[HSE06] cubic BN [F-43m], carbon dopant on a boron site (C_B), net spin 1 μB at charge 0 and 0 μB at charge -1 (remark: one charge is never the lowest (negative U); such barriers missed their lab check, and real ones can be far lower): classical electron trapping barrier from configuration-coordinate potential energy curves, defect charge 0 before capture = 0.09 eV
[ωB97X-D3(BJ)] gaseous Sn(CH3)3(OH): electric dipole moment = 2.21 D